According to HSE06 on r2SCAN geometries, an In atom (bonded to 5 O; 3.53 Å from the defect) at an O vacancy holding one H (charge -1; as H on metal; the missing O was bonded to 2 In, 1 Ga and 1 Zn; nearest metals Ga at 1.9 Å, Zn at 1.9 Å, In at 2.1 Å, In at 2.3 Å and In at 3.7 Å) in amorphous In-Ga-Zn oxide (In:Ga:Zn = 3:1:2) (remark: such values missed their lab check, which had only other elements; a learned potential made the glass; metals trap two of the electrons, and in HSE06 such forms are almost never as stable as charge +1) has a ¹¹⁵In NQCC (C_Q) of -283 MHz.